First-principles data

When Cu substituting for Ni in MnFeNi2 (P4/mmm) (12.5% Cu) is calculated with GGA-PBE, the maximum spin magnetic moment on a single atom is 3.394 μ_B.
We ran GGA-PBE on Ce$_{2}$Ni$_{5}$Cu$_{5}$ (Amm2) and found that its maximum spin magnetic moment on a single atom is 0.258 μ_B.
We ran GGA-PBEsol on a trirutile FeTa$_{2}$O$_{6}$(100) slab (slab thickness = 9.6 Å) and found that its maximum spin magnetic moment on a single atom is 3.557 μ_B.
We ran optB88-vdW on a neutral missing Al atom in AlN (36-atom host supercell) and found that its maximum spin magnetic moment on a single atom is 0.619 μ_B.
When a CrTaO$_{4}$(110) slab (I4$_{1}$md) (slab thickness = 9.3 Å) is calculated with GGA-PBE, the maximum spin magnetic moment on a single atom is 2.943 μ_B.
We ran optB88-vdW on cubic MnZrF6 (Fm-3m) and found that its maximum spin magnetic moment on a single atom is 4.621 μ_B.
When perovskite KNiF$_{3}$ is calculated with GGA-PBEsol, the maximum spin magnetic moment on a single atom is 1.735 μ_B. In the lab, it shows an ordered moment of 2.2 μB (perovskite, for Ni).
When a sheet of CrCl3 (P3212) (1 layer) is calculated with DFT-LDA, the maximum spin magnetic moment on a single atom is 2.935 μ_B.